Simulation summary

CoPtNi2 (space group P4/mmm) / r2SCAN / density 12.84 g/cm³ / mean distance to the nearest neighbour 2.562 Å / lattice constant a 3.623 Å / lattice constant c 3.659 Å / mean distance from the Co site to its 12 nearest neighbours 2.571 Å
LiYS2 (space group R-3m) / HSE06 / calculated band gap 2.9 eV
ordered LiBeP0.5Sb0.5 (space group P4mm) / AK13 / hole mass (harmonic mean over directions) 0.338 m_e
LiLaCoAl2 (space group P4/mmm) / PBEsol+SOC / density of states within about 0.2 eV of the Fermi level 0.556 states/eV per atom